Relaxed structures from a DFT study of Ti on Si's site at the threading edge (a-type) dislocation in SiC (P63mc)

They can include metastable forms and reference structures, such as a clean host or a free molecule. Learned potentials proposed many of the starting structures, and made any amorphous part.

The defect in the perfect supercell (C240Si239Ti, charge +2), relaxed in r2SCAN:
480
Lattice="15.3883 -15.992 0 15.3883 15.992 0 0 0 10.0766" pbc="T T T"
C 13.848 -13.321 1.886
C 16.929 -13.321 1.886
C 12.309 -10.656 1.886
C 15.388 -10.657 1.884
C 18.468 -10.656 1.886
C 7.695 -7.997 1.886
C 10.771 -7.993 1.886
C 13.849 -7.993 1.886
C 16.927 -7.993 1.886
C 20.005 -7.993 1.886
C 6.157 -5.333 1.886
C 9.234 -5.33 1.886
C 12.311 -5.329 1.886
C 15.388 -5.329 1.886
C 18.466 -5.329 1.886
C 21.543 -5.33 1.886
C 24.619 -5.333 1.886
C 4.619 -2.668 1.884
C 7.696 -2.666 1.886
C 10.773 -2.665 1.886
C 13.85 -2.664 1.886
C 16.927 -2.664 1.886
C 20.004 -2.665 1.886
C 23.08 -2.666 1.886
C 26.157 -2.668 1.884
C 3.083 -0.001 1.886
C 6.16 -0.001 1.886
C 9.236 -0.001 1.886
C 12.312 0 1.886
C 15.388 0 1.886
C 18.465 0 1.886
C 21.541 0 1.886
C 24.616 -0.001 1.886
C 27.694 -0.001 1.886
C 4.618 2.666 1.885
C 7.695 2.665 1.886
C 10.772 2.665 1.886
C 13.85 2.665 1.886
C 16.927 2.665 1.886
C 20.005 2.665 1.886
C 23.082 2.665 1.886
C 26.159 2.666 1.885
C 6.155 5.331 1.886
C 9.232 5.329 1.886
C 12.31 5.329 1.886
C 15.388 5.329 1.886
C 18.466 5.329 1.886
C 21.544 5.329 1.886
C 24.621 5.331 1.886
C 7.693 7.995 1.886
C 10.77 7.993 1.886
C 13.849 7.993 1.886
C 16.928 7.993 1.886
C 20.007 7.993 1.886
C 12.307 10.656 1.886
C 15.388 10.658 1.885
C 18.47 10.656 1.886
C 13.846 13.321 1.886
C 16.93 13.321 1.886
C 0 0 1.961
Si 15.388 -14.207 2.524
Si 13.848 -11.543 2.517
Si 16.928 -11.543 2.517
Si 9.234 -8.882 2.518
Si 12.31 -8.879 2.518
Si 15.388 -8.88 2.517
Si 18.466 -8.879 2.518
Si 21.543 -8.882 2.518
Si 7.696 -6.218 2.518
Si 10.772 -6.216 2.518
Si 13.85 -6.215 2.518
Si 16.927 -6.215 2.518
Si 20.004 -6.216 2.518
Si 23.081 -6.218 2.518
Si 6.157 -3.554 2.518
Si 9.234 -3.552 2.518
Si 12.311 -3.551 2.518
Si 15.388 -3.551 2.518
Si 18.465 -3.551 2.518
Si 21.542 -3.552 2.518
Si 24.619 -3.554 2.517
Si 1.544 -0.891 2.525
Si 4.621 -0.889 2.517
Si 7.697 -0.888 2.519
Si 10.773 -0.887 2.518
Si 13.85 -0.886 2.518
Si 16.927 -0.886 2.518
Si 20.003 -0.887 2.518
Si 23.079 -0.888 2.518
Si 26.155 -0.889 2.517
Si 29.232 -0.891 2.525
Si 3.079 1.779 2.517
Si 6.156 1.778 2.518
Si 9.233 1.778 2.518
Si 12.311 1.778 2.518
Si 15.388 1.778 2.518
Si 18.466 1.778 2.518
Si 21.543 1.778 2.518
Si 24.621 1.778 2.518
Si 27.698 1.779 2.517
Si 4.616 4.445 2.518
Si 7.693 4.443 2.518
Si 10.771 4.443 2.518
Si 13.849 4.443 2.518
Si 16.927 4.443 2.518
Si 20.005 4.443 2.518
Si 23.083 4.443 2.518
Si 26.16 4.445 2.517
Si 9.231 7.108 2.518
Si 12.31 7.108 2.518
Si 15.388 7.108 2.518
Si 18.467 7.108 2.518
Si 21.545 7.107 2.518
Si 10.769 9.771 2.518
Si 13.848 9.772 2.518
Si 16.928 9.772 2.518
Si 20.008 9.771 2.518
Si 12.307 12.435 2.517
Si 15.388 12.436 2.517
Si 18.47 12.435 2.517
C 15.388 -14.208 4.422
C 13.849 -11.544 4.409
C 16.928 -11.544 4.409
C 9.234 -8.885 4.411
C 12.311 -8.881 4.411
C 15.388 -8.881 4.411
C 18.466 -8.882 4.411
C 21.542 -8.885 4.411
C 7.696 -6.221 4.411
C 10.773 -6.218 4.411
C 13.85 -6.217 4.411
C 16.927 -6.217 4.411
C 20.004 -6.218 4.411
C 23.081 -6.221 4.411
C 6.158 -3.556 4.411
C 9.235 -3.554 4.411
C 12.311 -3.553 4.411
C 15.388 -3.553 4.411
C 18.465 -3.553 4.411
C 21.542 -3.554 4.411
C 24.618 -3.556 4.411
C 1.545 -0.894 4.422
C 4.622 -0.892 4.409
C 7.697 -0.89 4.411
C 10.773 -0.889 4.412
C 13.85 -0.888 4.412
C 16.927 -0.888 4.411
C 20.003 -0.889 4.411
C 23.08 -0.89 4.411
C 26.155 -0.892 4.409
C 29.231 -0.894 4.421
C 3.078 1.776 4.41
C 6.156 1.776 4.411
C 9.233 1.776 4.412
C 12.311 1.776 4.412
C 15.388 1.776 4.412
C 18.466 1.776 4.411
C 21.544 1.776 4.411
C 24.621 1.776 4.411
C 27.699 1.776 4.41
C 4.616 4.442 4.411
C 7.693 4.441 4.411
C 10.771 4.441 4.412
C 13.849 4.441 4.412
C 16.928 4.441 4.411
C 20.006 4.441 4.411
C 23.083 4.441 4.411
C 26.161 4.442 4.411
C 9.231 7.105 4.411
C 12.31 7.106 4.411
C 15.388 7.106 4.411
C 18.467 7.106 4.411
C 21.546 7.105 4.411
C 10.769 9.769 4.411
C 13.849 9.771 4.411
C 16.928 9.771 4.411
C 20.008 9.769 4.411
C 12.306 12.433 4.409
C 15.388 12.436 4.41
C 18.471 12.433 4.409
Si 13.848 -13.322 5.034
Si 16.929 -13.321 5.034
Si 12.31 -10.66 5.036
Si 15.388 -10.659 5.035
Si 18.466 -10.66 5.036
Si 7.696 -7.999 5.037
Si 10.772 -7.996 5.036
Si 13.85 -7.995 5.036
Si 16.927 -7.995 5.036
Si 20.004 -7.996 5.036
Si 6.158 -5.334 5.036
Si 9.234 -5.332 5.037
Si 12.311 -5.331 5.037
Si 15.388 -5.331 5.036
Si 18.465 -5.331 5.036
Si 21.542 -5.332 5.036
Si 24.619 -5.334 5.036
Si 4.62 -2.67 5.036
Si 7.696 -2.668 5.036
Si 10.773 -2.667 5.037
Si 13.85 -2.667 5.037
Si 16.927 -2.667 5.037
Si 20.004 -2.667 5.037
Si 23.08 -2.668 5.036
Si 26.157 -2.67 5.035
Si 0 -0.002 5.04
Si 3.084 -0.004 5.034
Si 6.159 -0.003 5.036
Si 9.235 -0.003 5.037
Si 12.312 -0.002 5.037
Si 15.388 -0.002 5.037
Si 18.465 -0.002 5.037
Si 21.542 -0.002 5.036
Si 24.618 -0.003 5.036
Si 27.692 -0.004 5.034
Si 4.616 2.663 5.037
Si 7.694 2.663 5.037
Si 10.772 2.663 5.037
Si 13.85 2.663 5.037
Si 16.927 2.663 5.037
Si 20.005 2.663 5.037
Si 23.083 2.663 5.036
Si 26.16 2.663 5.036
Si 6.154 5.329 5.037
Si 9.232 5.327 5.037
Si 12.31 5.328 5.037
Si 15.388 5.328 5.037
Si 18.467 5.328 5.037
Si 21.545 5.327 5.037
Si 24.622 5.329 5.036
Si 7.693 7.993 5.037
Si 10.77 7.992 5.037
Si 13.849 7.992 5.037
Si 16.928 7.992 5.037
Si 20.007 7.992 5.037
Si 12.308 10.656 5.036
Si 15.388 10.657 5.037
Si 18.469 10.656 5.036
Si 13.844 13.319 5.034
Si 16.932 13.318 5.034
C 13.847 -13.316 6.917
C 16.93 -13.316 6.917
C 12.309 -10.656 6.923
C 15.388 -10.657 6.923
C 18.468 -10.656 6.923
C 7.695 -7.996 6.924
C 10.771 -7.993 6.924
C 13.849 -7.993 6.924
C 16.927 -7.993 6.924
C 20.005 -7.993 6.924
C 6.157 -5.332 6.924
C 9.234 -5.33 6.924
C 12.311 -5.329 6.924
C 15.388 -5.328 6.924
C 18.466 -5.329 6.924
C 21.543 -5.33 6.924
C 24.619 -5.332 6.924
C 4.619 -2.667 6.923
C 7.696 -2.666 6.924
C 10.773 -2.665 6.924
C 13.85 -2.664 6.924
C 16.927 -2.664 6.924
C 20.004 -2.665 6.924
C 23.081 -2.666 6.924
C 26.157 -2.667 6.923
C 0 0 6.949
C 3.088 -0.003 6.917
C 6.16 -0.001 6.923
C 9.236 0 6.924
C 12.312 0 6.924
C 15.388 0.001 6.924
C 18.465 0 6.924
C 21.541 0 6.924
C 24.617 -0.001 6.923
C 27.689 -0.003 6.917
C 4.617 2.666 6.925
C 7.695 2.665 6.924
C 10.772 2.665 6.924
C 13.85 2.665 6.924
C 16.927 2.665 6.924
C 20.005 2.665 6.924
C 23.082 2.665 6.924
C 26.159 2.666 6.925
C 6.155 5.332 6.924
C 9.232 5.33 6.924
C 12.31 5.33 6.924
C 15.388 5.33 6.924
C 18.466 5.33 6.924
C 21.544 5.33 6.924
C 24.621 5.332 6.924
C 7.693 7.996 6.924
C 10.77 7.993 6.924
C 13.849 7.994 6.924
C 16.928 7.994 6.924
C 20.007 7.993 6.924
C 12.307 10.657 6.923
C 15.388 10.659 6.925
C 18.469 10.656 6.923
C 13.842 13.318 6.917
C 16.935 13.318 6.917
Si 1.563 0.902 7.543
Si 29.214 0.902 7.543
Si 15.388 14.185 7.543
Si 12.308 -12.433 7.557
Si 15.388 -12.435 7.553
Si 18.469 -12.432 7.557
Si 10.771 -9.771 7.556
Si 13.849 -9.771 7.556
Si 16.928 -9.771 7.556
Si 20.006 -9.77 7.556
Si 9.233 -7.108 7.556
Si 12.311 -7.107 7.556
Si 15.388 -7.107 7.556
Si 18.466 -7.107 7.556
Si 21.543 -7.108 7.556
Si 4.618 -4.446 7.556
Si 7.695 -4.444 7.556
Si 10.772 -4.443 7.556
Si 13.85 -4.442 7.556
Si 16.927 -4.442 7.556
Si 20.004 -4.443 7.556
Si 23.081 -4.444 7.556
Si 26.158 -4.446 7.556
Si 3.08 -1.78 7.553
Si 6.158 -1.779 7.556
Si 9.234 -1.779 7.556
Si 12.311 -1.778 7.556
Si 15.388 -1.778 7.556
Si 18.465 -1.778 7.556
Si 21.542 -1.778 7.556
Si 24.619 -1.779 7.556
Si 27.696 -1.78 7.553
Si 4.623 0.887 7.557
Si 7.698 0.886 7.556
Si 10.773 0.887 7.557
Si 13.85 0.887 7.557
Si 16.927 0.887 7.556
Si 20.003 0.887 7.556
Si 23.079 0.887 7.556
Si 26.153 0.887 7.557
Si 6.156 3.553 7.556
Si 9.233 3.552 7.556
Si 12.311 3.551 7.556
Si 15.388 3.551 7.556
Si 18.466 3.551 7.556
Si 21.543 3.552 7.556
Si 24.62 3.553 7.556
Si 7.694 6.218 7.556
Si 10.771 6.216 7.556
Si 13.849 6.216 7.556
Si 16.928 6.216 7.556
Si 20.006 6.216 7.556
Si 23.083 6.218 7.556
Si 9.232 8.882 7.556
Si 12.308 8.879 7.556
Si 15.388 8.88 7.556
Si 18.468 8.879 7.556
Si 21.545 8.882 7.556
Si 13.845 11.541 7.557
Si 16.931 11.541 7.557
C 15.388 -12.432 9.447
C 10.767 -9.763 9.449
C 13.848 -9.766 9.449
C 16.929 -9.767 9.449
C 20.01 -9.763 9.449
C 9.232 -7.104 9.449
C 12.31 -7.104 9.45
C 15.388 -7.103 9.45
C 18.467 -7.104 9.45
C 21.545 -7.104 9.449
C 4.619 -4.446 9.449
C 7.695 -4.442 9.449
C 10.772 -4.44 9.45
C 13.85 -4.44 9.45
C 16.927 -4.44 9.45
C 20.004 -4.44 9.45
C 23.081 -4.442 9.449
C 26.157 -4.446 9.449
C 3.081 -1.779 9.448
C 6.16 -1.777 9.449
C 9.235 -1.776 9.45
C 12.312 -1.776 9.45
C 15.388 -1.776 9.45
C 18.465 -1.776 9.45
C 21.541 -1.776 9.45
C 24.617 -1.777 9.449
C 27.695 -1.779 9.447
C 7.704 0.889 9.449
C 10.775 0.889 9.45
C 13.851 0.889 9.45
C 16.926 0.889 9.45
C 20.001 0.889 9.45
C 23.073 0.889 9.449
C 1.652 0.955 9.408
C 29.125 0.955 9.408
C 6.16 3.557 9.45
C 9.235 3.554 9.45
C 12.311 3.553 9.45
C 15.388 3.553 9.45
C 18.465 3.553 9.45
C 21.542 3.554 9.449
C 24.617 3.557 9.449
C 7.695 6.22 9.45
C 10.771 6.216 9.45
C 13.849 6.216 9.45
C 16.928 6.216 9.45
C 20.006 6.216 9.45
C 23.081 6.22 9.45
C 9.232 8.883 9.45
C 12.306 8.875 9.449
C 15.388 8.878 9.45
C 18.471 8.875 9.449
C 21.545 8.883 9.45
C 15.388 14.084 9.408
C 12.298 -12.414 9.45
C 18.48 -12.414 9.451
C 4.642 0.889 9.451
C 26.134 0.89 9.45
C 13.837 11.526 9.451
C 16.94 11.526 9.451
Ti 0 0 10.014
Si 13.834 -13.301 10.073
Si 16.943 -13.301 10.074
Si 15.388 -10.653 10.073
Si 12.304 -10.646 10.075
Si 18.473 -10.645 10.075
Si 7.695 -7.994 10.075
Si 10.77 -7.989 10.075
Si 13.849 -7.99 10.074
Si 16.927 -7.99 10.074
Si 20.007 -7.989 10.075
Si 6.157 -5.33 10.074
Si 9.233 -5.327 10.075
Si 12.311 -5.327 10.075
Si 15.388 -5.326 10.075
Si 18.466 -5.327 10.075
Si 21.543 -5.327 10.075
Si 24.619 -5.33 10.074
Si 4.621 -2.667 10.073
Si 7.697 -2.664 10.075
Si 10.773 -2.663 10.075
Si 13.85 -2.662 10.075
Si 16.927 -2.662 10.075
Si 20.004 -2.663 10.075
Si 23.08 -2.664 10.074
Si 26.156 -2.667 10.073
Si 3.105 0.003 10.074
Si 6.17 0.001 10.075
Si 9.238 0.002 10.075
Si 12.313 0.002 10.075
Si 15.388 0.002 10.075
Si 18.464 0.002 10.075
Si 21.538 0.002 10.075
Si 24.607 0.001 10.075
Si 27.671 0.004 10.074
Si 4.622 2.671 10.074
Si 7.697 2.667 10.075
Si 10.773 2.667 10.075
Si 13.85 2.667 10.075
Si 16.927 2.667 10.075
Si 20.004 2.667 10.075
Si 23.08 2.667 10.074
Si 26.155 2.671 10.074
Si 6.157 5.335 10.074
Si 9.233 5.331 10.075
Si 12.31 5.331 10.075
Si 15.388 5.331 10.075
Si 18.466 5.331 10.075
Si 21.544 5.331 10.075
Si 24.62 5.335 10.074
Si 7.694 7.998 10.075
Si 10.769 7.993 10.075
Si 13.848 7.993 10.074
Si 16.928 7.993 10.074
Si 20.008 7.992 10.075
Si 12.303 10.65 10.075
Si 18.474 10.649 10.075
Si 15.388 10.655 10.073
Si 13.837 13.301 10.073
Si 16.939 13.301 10.073

The defect in the perfect supercell (C240Si239Ti, charge -2, net moment 1.9 μB), relaxed in r2SCAN:
480
Lattice="15.3883 -15.992 0 15.3883 15.992 0 0 0 10.0766" pbc="T T T"
Si 13.822 -13.299 0
Si 12.299 -10.642 0.001
Si 24.599 0.001 0.001
Si 27.661 0.01 0
C 13.846 -13.319 1.893
C 16.931 -13.323 1.888
C 12.307 -10.653 1.889
C 15.388 -10.658 1.886
C 18.468 -10.656 1.887
C 7.696 -7.996 1.886
C 10.772 -7.992 1.887
C 13.85 -7.993 1.887
C 16.928 -7.993 1.886
C 20.006 -7.993 1.887
C 6.159 -5.332 1.885
C 9.235 -5.329 1.886
C 12.312 -5.329 1.886
C 15.389 -5.329 1.886
C 18.465 -5.329 1.886
C 21.543 -5.33 1.886
C 24.619 -5.332 1.886
C 4.622 -2.668 1.883
C 7.699 -2.666 1.885
C 10.775 -2.665 1.886
C 13.851 -2.664 1.886
C 16.927 -2.664 1.886
C 20.003 -2.665 1.887
C 23.08 -2.666 1.887
C 26.157 -2.667 1.885
C 3.083 -0.002 1.888
C 6.163 -0.002 1.886
C 9.238 -0.001 1.886
C 12.313 0 1.886
C 15.389 0.001 1.886
C 18.464 0 1.887
C 21.538 0 1.887
C 24.612 -0.001 1.889
C 27.69 -0.001 1.892
C 4.62 2.665 1.885
C 7.697 2.665 1.886
C 10.774 2.665 1.886
C 13.851 2.666 1.886
C 16.927 2.666 1.886
C 20.004 2.665 1.887
C 23.08 2.665 1.887
C 26.157 2.667 1.888
C 6.156 5.331 1.886
C 9.233 5.33 1.886
C 12.311 5.33 1.886
C 15.389 5.33 1.886
C 18.466 5.33 1.886
C 21.544 5.33 1.887
C 24.62 5.332 1.887
C 7.694 7.996 1.886
C 10.77 7.994 1.886
C 13.85 7.995 1.886
C 16.929 7.994 1.886
C 20.008 7.993 1.886
C 12.307 10.656 1.887
C 15.39 10.659 1.885
C 18.472 10.656 1.886
C 13.848 13.322 1.888
C 16.932 13.323 1.888
C 30.768 0.005 1.969
Si 15.391 -14.23 2.521
Si 16.928 -11.552 2.515
Si 13.848 -11.549 2.518
Si 9.234 -8.884 2.518
Si 12.311 -8.882 2.519
Si 15.389 -8.885 2.517
Si 18.467 -8.884 2.518
Si 21.543 -8.885 2.517
Si 7.696 -6.219 2.517
Si 10.773 -6.218 2.518
Si 13.85 -6.219 2.518
Si 16.927 -6.219 2.517
Si 20.005 -6.219 2.518
Si 23.082 -6.219 2.517
Si 6.157 -3.554 2.515
Si 9.235 -3.553 2.517
Si 12.312 -3.553 2.517
Si 15.389 -3.553 2.517
Si 18.466 -3.554 2.517
Si 21.543 -3.554 2.517
Si 24.621 -3.553 2.517
Si 1.519 -0.877 2.514
Si 4.617 -0.889 2.514
Si 7.697 -0.889 2.517
Si 10.774 -0.889 2.517
Si 13.851 -0.888 2.517
Si 16.927 -0.889 2.518
Si 20.002 -0.889 2.518
Si 23.079 -0.889 2.519
Si 26.158 -0.888 2.518
Si 29.252 -0.884 2.521
Si 3.075 1.774 2.514
Si 6.155 1.775 2.515
Si 9.234 1.776 2.517
Si 12.312 1.777 2.517
Si 15.389 1.777 2.517
Si 18.465 1.777 2.517
Si 21.543 1.776 2.518
Si 24.621 1.776 2.518
Si 27.701 1.776 2.519
Si 4.615 4.44 2.516
Si 7.693 4.441 2.517
Si 10.772 4.442 2.517
Si 13.85 4.442 2.517
Si 16.927 4.442 2.517
Si 20.005 4.442 2.518
Si 23.083 4.441 2.518
Si 26.161 4.442 2.518
Si 9.232 7.106 2.517
Si 12.311 7.108 2.517
Si 15.389 7.109 2.517
Si 18.467 7.108 2.517
Si 21.546 7.106 2.518
Si 10.771 9.772 2.517
Si 13.85 9.775 2.516
Si 16.929 9.774 2.515
Si 20.008 9.771 2.517
Si 12.312 12.438 2.514
Si 15.39 12.442 2.514
Si 18.467 12.439 2.514
C 15.385 -14.203 4.431
C 13.848 -11.541 4.411
C 16.928 -11.543 4.408
C 9.234 -8.885 4.412
C 12.31 -8.88 4.413
C 15.388 -8.881 4.412
C 18.466 -8.882 4.412
C 21.543 -8.886 4.412
C 7.698 -6.221 4.412
C 10.774 -6.218 4.412
C 13.85 -6.218 4.412
C 16.927 -6.218 4.412
C 20.004 -6.219 4.412
C 23.08 -6.221 4.412
C 6.161 -3.557 4.41
C 9.236 -3.555 4.411
C 12.313 -3.554 4.412
C 15.389 -3.554 4.412
C 18.465 -3.554 4.412
C 21.541 -3.555 4.412
C 24.617 -3.557 4.412
C 1.544 -0.892 4.424
C 4.625 -0.893 4.406
C 7.7 -0.891 4.411
C 10.775 -0.89 4.412
C 13.851 -0.89 4.412
C 16.926 -0.89 4.412
C 20.002 -0.89 4.412
C 23.077 -0.891 4.413
C 26.15 -0.893 4.411
C 29.225 -0.894 4.431
C 3.077 1.776 4.411
C 6.156 1.775 4.411
C 9.235 1.775 4.412
C 12.312 1.776 4.412
C 15.388 1.776 4.412
C 18.465 1.776 4.412
C 21.542 1.775 4.413
C 24.619 1.775 4.414
C 27.697 1.777 4.414
C 4.616 4.441 4.412
C 7.694 4.44 4.412
C 10.772 4.44 4.412
C 13.85 4.441 4.412
C 16.928 4.441 4.412
C 20.005 4.44 4.412
C 23.083 4.44 4.413
C 26.16 4.442 4.414
C 9.231 7.105 4.412
C 12.31 7.106 4.412
C 15.389 7.106 4.412
C 18.467 7.106 4.412
C 21.546 7.105 4.412
C 10.769 9.769 4.412
C 13.849 9.771 4.412
C 16.929 9.771 4.411
C 20.01 9.768 4.411
C 12.304 12.433 4.408
C 15.388 12.437 4.411
C 18.473 12.433 4.406
Si 13.849 -13.32 5.037
Si 16.924 -13.322 5.036
Si 12.311 -10.659 5.037
Si 15.388 -10.66 5.037
Si 18.465 -10.661 5.035
Si 7.696 -7.998 5.036
Si 10.773 -7.995 5.037
Si 13.85 -7.996 5.037
Si 16.927 -7.996 5.036
Si 20.004 -7.996 5.036
Si 6.158 -5.332 5.035
Si 9.235 -5.331 5.036
Si 12.312 -5.331 5.036
Si 15.389 -5.331 5.036
Si 18.466 -5.331 5.036
Si 21.543 -5.331 5.036
Si 24.62 -5.332 5.036
Si 4.619 -2.668 5.034
Si 7.697 -2.667 5.035
Si 10.774 -2.666 5.036
Si 13.85 -2.666 5.036
Si 16.927 -2.666 5.036
Si 20.003 -2.667 5.036
Si 23.081 -2.667 5.037
Si 26.158 -2.667 5.037
Si 3.082 -0.006 5.032
Si 6.157 -0.004 5.034
Si 9.236 -0.002 5.036
Si 12.312 -0.001 5.036
Si 15.389 0 5.036
Si 18.465 -0.001 5.037
Si 21.541 -0.002 5.037
Si 24.618 -0.002 5.037
Si 27.692 -0.005 5.037
Si 4.613 2.661 5.037
Si 7.693 2.662 5.036
Si 10.772 2.664 5.036
Si 13.85 2.664 5.036
Si 16.927 2.664 5.036
Si 20.005 2.664 5.037
Si 23.083 2.663 5.037
Si 26.162 2.663 5.04
Si 6.153 5.328 5.036
Si 9.232 5.329 5.036
Si 12.311 5.33 5.036
Si 15.389 5.331 5.036
Si 18.467 5.33 5.036
Si 21.546 5.329 5.037
Si 24.623 5.329 5.037
Si 7.693 7.994 5.036
Si 10.77 7.994 5.036
Si 13.85 7.997 5.036
Si 16.928 7.997 5.036
Si 20.008 7.994 5.036
Si 12.309 10.661 5.035
Si 15.389 10.665 5.037
Si 18.47 10.66 5.034
Si 13.843 13.325 5.036
Si 16.933 13.325 5.032
Si 15.385 -15.991 5.052
C 13.842 -13.311 6.917
C 16.932 -13.312 6.914
C 12.307 -10.654 6.925
C 15.388 -10.659 6.925
C 18.469 -10.656 6.923
C 7.696 -7.997 6.925
C 10.771 -7.992 6.925
C 13.85 -7.993 6.925
C 16.928 -7.994 6.925
C 20.006 -7.994 6.924
C 6.16 -5.333 6.924
C 9.236 -5.33 6.924
C 12.313 -5.33 6.925
C 15.389 -5.33 6.925
C 18.466 -5.33 6.925
C 21.543 -5.331 6.925
C 24.62 -5.333 6.925
C 4.623 -2.669 6.922
C 7.699 -2.667 6.923
C 10.775 -2.665 6.924
C 13.851 -2.665 6.925
C 16.927 -2.665 6.925
C 20.003 -2.666 6.925
C 23.079 -2.666 6.925
C 26.157 -2.667 6.925
C 3.097 -0.007 6.91
C 6.165 -0.002 6.921
C 9.239 -0.001 6.924
C 12.314 -0.001 6.924
C 15.39 0 6.924
C 18.465 -0.001 6.925
C 21.539 -0.001 6.925
C 24.613 -0.001 6.925
C 27.682 -0.003 6.917
C 4.619 2.665 6.926
C 7.697 2.664 6.924
C 10.774 2.665 6.924
C 13.851 2.665 6.924
C 16.927 2.665 6.925
C 20.003 2.665 6.925
C 23.08 2.665 6.926
C 26.157 2.667 6.929
C 6.157 5.33 6.924
C 9.234 5.329 6.924
C 12.312 5.329 6.924
C 15.389 5.329 6.924
C 18.467 5.329 6.925
C 21.545 5.329 6.925
C 24.621 5.332 6.926
C 7.694 7.995 6.924
C 10.77 7.993 6.924
C 13.85 7.994 6.924
C 16.929 7.994 6.924
C 20.008 7.992 6.924
C 12.308 10.656 6.923
C 15.39 10.659 6.926
C 18.473 10.654 6.922
C 13.839 13.315 6.914
C 16.942 13.313 6.91
C 0.002 -0.001 6.972
Si 12.307 -12.431 7.562
Si 15.388 -12.442 7.556
Si 18.467 -12.434 7.56
Si 10.77 -9.769 7.556
Si 13.849 -9.773 7.556
Si 16.927 -9.774 7.555
Si 20.006 -9.771 7.555
Si 9.233 -7.105 7.556
Si 12.311 -7.106 7.556
Si 15.389 -7.107 7.556
Si 18.466 -7.107 7.556
Si 21.544 -7.106 7.556
Si 4.619 -4.444 7.554
Si 7.696 -4.443 7.554
Si 10.773 -4.442 7.555
Si 13.851 -4.442 7.555
Si 16.927 -4.442 7.555
Si 20.005 -4.443 7.555
Si 23.082 -4.443 7.555
Si 26.16 -4.443 7.555
Si 3.079 -1.778 7.553
Si 6.158 -1.778 7.554
Si 9.236 -1.777 7.555
Si 12.312 -1.776 7.555
Si 15.389 -1.776 7.556
Si 18.465 -1.776 7.556
Si 21.542 -1.777 7.556
Si 24.62 -1.777 7.556
Si 27.702 -1.775 7.556
Si 1.577 0.906 7.555
Si 4.625 0.884 7.558
Si 7.699 0.886 7.555
Si 10.775 0.888 7.555
Si 13.851 0.888 7.555
Si 16.927 0.888 7.555
Si 20.002 0.888 7.555
Si 23.078 0.887 7.556
Si 26.152 0.887 7.562
Si 29.203 0.907 7.556
Si 6.155 3.553 7.556
Si 9.233 3.553 7.555
Si 12.311 3.554 7.555
Si 15.389 3.555 7.555
Si 18.466 3.554 7.556
Si 21.543 3.553 7.556
Si 24.62 3.554 7.558
Si 7.694 6.218 7.555
Si 10.771 6.217 7.555
Si 13.85 6.219 7.555
Si 16.928 6.219 7.555
Si 20.007 6.217 7.555
Si 23.083 6.219 7.555
Si 9.233 8.884 7.555
Si 12.309 8.883 7.556
Si 15.389 8.885 7.556
Si 18.47 8.882 7.555
Si 21.545 8.884 7.555
Si 13.846 11.546 7.56
Si 16.935 11.545 7.558
Si 15.392 14.174 7.556
C 20.012 -9.761 9.45
C 4.622 -4.447 9.449
C 7.697 -4.441 9.449
C 10.773 -4.44 9.45
C 3.084 -1.78 9.448
C 6.163 -1.778 9.449
C 9.237 -1.776 9.45
C 27.698 -1.777 9.45
C 7.712 0.889 9.449
C 10.778 0.89 9.45
C 13.851 0.89 9.45
C 16.924 0.89 9.45
C 1.703 0.969 9.391
C 29.051 0.996 9.395
C 6.162 3.558 9.45
C 9.236 3.554 9.45
C 12.312 3.554 9.45
C 15.387 3.554 9.45
C 7.696 6.221 9.45
C 10.77 6.216 9.45
C 13.849 6.217 9.45
C 16.927 6.216 9.45
C 20.005 6.215 9.45
C 12.304 8.873 9.45
C 15.388 8.877 9.45
C 18.474 8.87 9.449
C 21.545 8.883 9.45
C 15.401 14.033 9.392
C 12.286 -12.398 9.456
C 15.388 -12.437 9.45
C 18.482 -12.408 9.452
C 10.761 -9.757 9.451
C 13.847 -9.766 9.451
C 16.928 -9.767 9.45
C 9.23 -7.102 9.45
C 12.31 -7.103 9.451
C 15.388 -7.103 9.451
C 18.466 -7.104 9.45
C 21.545 -7.103 9.45
C 13.85 -4.439 9.45
C 16.926 -4.44 9.45
C 20.003 -4.44 9.45
C 23.08 -4.441 9.45
C 26.156 -4.445 9.45
C 12.312 -1.775 9.45
C 15.388 -1.775 9.45
C 18.464 -1.775 9.45
C 21.539 -1.776 9.451
C 24.615 -1.777 9.451
C 4.66 0.887 9.45
C 19.996 0.889 9.45
C 23.063 0.89 9.451
C 26.113 0.89 9.456
C 18.463 3.554 9.45
C 21.539 3.554 9.451
C 24.611 3.559 9.452
C 23.079 6.222 9.45
C 9.232 8.884 9.45
C 13.832 11.521 9.452
C 16.951 11.513 9.45
Ti 30.732 0.026 9.926
Si 16.948 -13.325 10.073
Si 15.388 -10.663 10.073
Si 18.473 -10.649 10.075
Si 7.694 -7.994 10.074
Si 10.768 -7.988 10.075
Si 13.85 -7.994 10.075
Si 16.927 -7.994 10.074
Si 20.007 -7.991 10.074
Si 6.157 -5.331 10.073
Si 9.233 -5.327 10.074
Si 12.311 -5.329 10.074
Si 15.388 -5.329 10.074
Si 18.465 -5.329 10.074
Si 21.543 -5.328 10.074
Si 24.62 -5.33 10.074
Si 4.618 -2.665 10.07
Si 7.697 -2.665 10.073
Si 10.774 -2.664 10.074
Si 13.85 -2.664 10.074
Si 16.926 -2.664 10.074
Si 20.003 -2.664 10.074
Si 23.081 -2.665 10.074
Si 26.162 -2.664 10.073
Si 3.105 0.012 10.071
Si 6.175 0 10.073
Si 9.241 0.001 10.074
Si 12.313 0.001 10.074
Si 15.388 0.001 10.074
Si 18.462 0.001 10.075
Si 21.534 0.001 10.075
Si 4.62 2.666 10.071
Si 7.697 2.665 10.073
Si 10.773 2.666 10.074
Si 13.85 2.666 10.074
Si 16.926 2.666 10.074
Si 20.002 2.666 10.074
Si 23.077 2.666 10.075
Si 26.152 2.67 10.075
Si 6.157 5.333 10.073
Si 9.232 5.33 10.074
Si 12.31 5.33 10.074
Si 15.388 5.331 10.074
Si 18.465 5.33 10.074
Si 21.543 5.33 10.074
Si 24.618 5.335 10.075
Si 7.694 7.997 10.074
Si 10.769 7.992 10.074
Si 13.849 7.994 10.073
Si 16.928 7.994 10.073
Si 20.008 7.99 10.074
Si 12.304 10.649 10.075
Si 18.476 10.645 10.073
Si 15.39 10.658 10.071
Si 13.859 13.308 10.072
Si 16.931 13.297 10.071
